Simulation summary

Within r²SCAN, Bi3ScO6 (R-3) (remark: without LO-TO splitting) is found to have a highest optical phonon frequency at Γ of 633 cm⁻¹.
Within r²SCAN, Ba2Al2O5 (Imma) is found to have a calculated energy band gap of 3.22 eV.
Holes in the valence band of boron subphosphide (B6P) (R-3m) was studied in HSE06+SOC, where its thermoelectric power (TEP) at 600 K with doping of 1e+18 per cubic centimetre equals 574 μV/K, its thermoelectric power (TEP) at 600 K with doping of 1e+19 per cubic centimetre equals 380 μV/K, its thermoelectric power (TEP) at 600 K with doping of 1e+20 per cubic centimetre equals 222 μV/K and its thermoelectric power (TEP) at 600 K with doping of 1e+21 per cubic centimetre equals 132 μV/K.
Within r²SCAN, MgZnSe2 (R3m) is found to have a refractive index n⊥ for polarisation normal to c of 2.308 and a refractive index for polarisation parallel to the c-axis of 2.265.
Within r2SCAN+SOC, BiAsSe3 (P21/m) (remark: The undoped crystal's own electrons and holes change the coefficient by 10 μV/K or more up to 10¹⁹ per cm³ at 600 K and up to 10²⁰ at 900 K, and the second set's often at heavier doping and lower temperature too. Those values hang on the gap, and on giving electrons and holes the same relaxation time. r2SCAN usually makes a gap too narrow. HSE06 gives these bands a gap of 0.67 eV) is found to have an undoped σ/τ along the least conducting axis at 300 K of 0.00014 ×10¹⁸ per Ω m s, an undoped σ/τ along the least conducting axis at 600 K of 0.024 ×10¹⁸ per Ω m s and an undoped σ/τ along the least conducting axis at 900 K of 0.17 ×10¹⁸ per Ω m s.
Within r2SCAN+U, In2AlCrO6 (R3) (remark: without LO-TO splitting) is found to have a highest optical phonon frequency at Γ of 682 cm⁻¹.
Mg2SiO4 (Cmc21) was studied in r²SCAN, where its ΔE_hull equals 208 meV per atom, its cohesive energy per atom equals 5.65 eV per atom and its mass per unit volume equals 3.85 g/cm^3. Experimentally, Mg2SiO4 (olivine, Pnma) has a density of 3.22 g/cm³.
Within r2SCAN+rVV10, HfTeSe (C2/m) (at 300 K) is found to have a median velocity of phonons carrying heat along the worst-conducting direction of 1.1 km s⁻¹ and a median relaxation time of heat-carrying phonons along the lowest-κ direction of 72 ps.
Within r²SCAN, YNiSi (Pnma) (at 300 K) (remark: metallic, and in good metals electrons carry most of the heat; the lattice part leaves out scattering by electrons, so may be too high) is found to have an electronic contribution to the thermal conductivity at 300 K (Wiedemann–Franz law) of 17 W/(m K), a lattice thermal conductivity along the a axis of 3.6 W/(m K), a b-direction phonon thermal conductivity kph of 5.4 W/(m K) and a lattice part of the thermal conductivity along c of 4.1 W/(m K).
Within r²SCAN, Sr3ScIrO6 (R-3c) (at 300 K) is found to have a κL along a in a single 100 nm grain of 3.6 W/(m K), a grain-interior phonon thermal conductivity parallel to b at 100 nm grain size of 3.6 W/(m K) and an intragrain lattice thermal conductivity along c for a grain size of 100 nm of 6.7 W/(m K).
KSmSe2 (R-3m) was studied in r2SCAN and r2SCAN+rVV10, where its ωLO,max equals 208 cm⁻¹.
wurtzite cadmium telluride (P63mc) was studied in r2SCAN+rVV10, where its nonpolar reference energy per atom above the polar state equals 139 meV per atom.
Electrons in stannite Cu2ZnSiTe4 (I-42m) was studied in r2SCAN+SOC (remark: The undoped crystal's own electrons and holes change the coefficient by 10 μV/K or more up to 10¹⁸ per cm³ at 600 K and up to 10¹⁹ at 900 K, and the second set's often at heavier doping and lower temperature too. Those values hang on the gap, and on giving electrons and holes the same relaxation time. r2SCAN usually makes a gap too narrow. HSE06 gives these bands a gap of 0.84 eV), where its thermoelectric power (TEP) at 300 K with doping of 1e+18 per cubic centimetre equals -370 μV/K, its thermoelectric power (TEP) at 300 K with doping of 1e+19 per cubic centimetre equals -185 μV/K and its thermoelectric power (TEP) at 300 K with doping of 1e+20 per cubic centimetre equals -63 μV/K.
Within r2SCAN and r2SCAN+rVV10, Ca4P2Te (I-42d) is found to have an ωLO,max of 337 cm⁻¹.
Within r2SCAN+SOC, holes in the valence band of Cu4HfTe4 (I-42m) (remark: The undoped crystal's own electrons and holes change the coefficient by 10 μV/K or more up to 10¹⁸ per cm³ at 900 K, and the second set's often at heavier doping and lower temperature too. Those values hang on the gap, and on giving electrons and holes the same relaxation time. r2SCAN usually makes a gap too narrow. HSE06 gives these bands a gap of 1.88 eV) is found to have a highest power factor normalised by the relaxation time at 300 K with a Seebeck coefficient of magnitude no less than 100 microvolts per K of 9.0 ×10¹⁰ W/(m K² s).
CaTa4O11 (P6322) was studied in r²SCAN, where its ΔE_hull equals 0.0 meV per atom, its cohesive energy per atom equals 7.29 eV per atom, its mass per unit volume equals 7.58 g/cm^3 and its energy of formation including the spin-orbit interaction equals -3.212 eV per atom. As measured, it has a density of 7.58 g/cm³ (directly measured density).
Sr2MgIrO6 (I4/m) was studied in r2SCAN and HSE06, where its wavenumber of the most intense infrared band equals 654 cm⁻¹, its integrated intensity of the strongest infrared absorption band equals 2783 km/mol, its sum of IR intensities equals 9378 km/mol and its ωLO,max equals 764 cm⁻¹.
Within r2SCAN+SOC, conduction-band electrons in α-boron trioxide is found to have a largest ratio of power factor to scattering time at 300 K of 10 ×10¹⁰ W/(m K² s), a largest ratio of power factor to scattering time at 600 K of 25 ×10¹⁰ W/(m K² s) and a largest ratio of power factor to scattering time at 900 K of 38 ×10¹⁰ W/(m K² s).
α-calcium silicon nitride (at 300 K) was studied in r²SCAN, where its median phonon mean free path for heat conduction equals 31 nm, its median group velocity of heat-carrying phonons equals 4.4 km s⁻¹ and its median τ of heat-carrying phonons equals 6.2 ps.
Within r²SCAN, CaFe2O4-type strontium yttrium oxide (at 600 K) is found to have a lattice thermal conductivity along the a axis of 1.8 W/(m K), a b-direction phonon thermal conductivity kph of 3.5 W/(m K) and a lattice part of the thermal conductivity along c of 1.7 W/(m K).
Within HSE06+SOC, conduction-band electrons in chalcopyrite cadmium germanium arsenide is found to have a thermoelectric power (TEP) at 900 K with doping of 1e+18 per cubic centimetre of -247 μV/K and a thermoelectric power (TEP) at 900 K with doping of 1e+19 per cubic centimetre of -113 μV/K.
Within r2SCAN+SOC, conduction-band electrons in BaAg2SnSe4 (I222) (remark: The undoped crystal's own electrons and holes change the coefficient by 10 μV/K or more up to 10¹⁸ per cm³ at 600 K and up to 10¹⁹ at 900 K, and the second set's often at heavier doping and lower temperature too. Those values hang on the gap, and on giving electrons and holes the same relaxation time. r2SCAN usually makes a gap too narrow. HSE06 gives these bands a gap of 0.88 eV) is found to have a largest ratio of power factor to scattering time at 300 K of 8.0 ×10¹⁰ W/(m K² s), a largest ratio of power factor to scattering time at 600 K of 14 ×10¹⁰ W/(m K² s) and a largest ratio of power factor to scattering time at 900 K of 20 ×10¹⁰ W/(m K² s).
Sr2Ca(BO3)2 (C2/m) was studied in r²SCAN, where its Sr RMS displacement per axis at 298 K equals 0.088 Å, its Ca RMS displacement per axis at 298 K equals 0.077 Å, its B RMS displacement per axis at 298 K equals 0.077 Å and its O RMS displacement per axis at 298 K equals 0.096 Å.
Holes in the valence band of Ca2AsI (R-3m) was studied in HSE06+SOC, where its highest power factor normalised by the relaxation time at 300 K with a Seebeck coefficient of magnitude no less than 100 microvolts per K equals 3.7 ×10¹⁰ W/(m K² s).